Q: What does N12 give for Cd₂Sn₂S₃Se (Cm)?
A: The formation energy per atom is -0.40 eV atom⁻¹.

Q: What does optB88-vdW give for V8Ir (I4/mmm) (remark: doubtful: it includes the strain energy of another functional's geometry)?
A: The formation energy per atom is -0.23 eV atom⁻¹.

Q: What does HSE06 hybrid DFT give for BeCdSn₂Sb₂As₂ (Fmm2)?
A: The formation energy per atom is -0.12 eV atom⁻¹.

Q: What does DFT-LDA give for barium magnesium oxide (Ba₃MgO) (Pm3̄m)?
A: The formation energy per atom is -1.24 eV atom⁻¹.

Task: estimate the r2SCAN meta-GGA result for calcium magnesium selenide (Ca₄MgSe₅) (R3̄m).
Answer: formation energy per atom -2.14 eV atom⁻¹

Task: estimate the r2SCAN meta-GGA result for Ti₄C₃N (P4/mmm) (remark: doubtful: two programs disagree under PBEsol).
Answer: formation energy per atom -1.30 eV atom⁻¹

Task: estimate the r2SCAN meta-GGA result for MoAg₂ intermetallic (R3̄m).
Answer: formation energy per atom 0.42 eV atom⁻¹

Task: estimate the DFT (PBEsol) result for Ta₃MoAsP₃ (Amm2).
Answer: formation energy per atom -0.84 eV atom⁻¹

Task: estimate the HSE06 hybrid DFT result for platinum lead germanide (Pt₁₀PbGe) (P1̄).
Answer: formation energy per atom -0.17 eV atom⁻¹

Task: estimate the r2SCAN meta-GGA result for Ta₂Ru intermetallic (I4/mmm).
Answer: formation energy per atom -0.33 eV atom⁻¹

Task: estimate the DFT-LDA result for Hf2In (P63/mmc).
Answer: formation energy per atom -0.20 eV atom⁻¹

Task: estimate the r2SCAN+SOC result for Pb3Hg2ZnS6 (P3m1).
Answer: formation energy per atom -0.39 eV atom⁻¹

Q: What does MACE-MPA-0 (machine-learned potential) give for gold indium telluride (AuInTe₂) (R3m)?
A: The formation energy per atom is -0.25 eV atom⁻¹.

Task: estimate the AM05 result for CdHgSTe (Pmm2) (remark: doubtful: it includes the strain energy of another functional's geometry).
Answer: formation energy per atom -0.33 eV atom⁻¹

Task: estimate the r2SCAN meta-GGA result for SrAuGa₃ intermetallic (I4mm).
Answer: formation energy per atom -0.59 eV atom⁻¹

Task: estimate the DFT-LDA result for MgCd₃S₂Se₂ (Fmm2).
Answer: formation energy per atom -0.77 eV atom⁻¹

Q: What does PET-OMat-S (machine-learned potential) give for HgPb₃S₂Se₂ (Pmm2)?
A: The formation energy per atom is -0.38 eV atom⁻¹.

Q: What does DFT (PBEsol) give for Ge8SnSi (Cm)?
A: The formation energy per atom is 0.03 eV atom⁻¹.

Q: What does r2SCAN+rVV10+SOC give for MgHg3S4 (C2/m)?
A: The formation energy per atom is -0.55 eV atom⁻¹.

Q: What does HSE06 hybrid DFT give for Pb₂Cl₅F (I4mm)?
A: The formation energy per atom is -1.03 eV atom⁻¹.

Task: estimate the optPBE-vdW result for Ag₃SO₄F (P4̄3m).
Answer: formation energy per atom -1.01 eV atom⁻¹

Q: What does RPA@r2SCAN give for TaNO (I41md)?
A: The formation energy per atom is -1.93 eV atom⁻¹.

Task: estimate the r2SCAN+rVV10+SOC result for Pb₃ZnSSe₃ (Amm2).
Answer: formation energy per atom -0.54 eV atom⁻¹

Q: What does PET-OMat-S (machine-learned potential) give for copper indium antimonide (Cu₆InSb) (P6̄m2)?
A: The formation energy per atom is 0.03 eV atom⁻¹.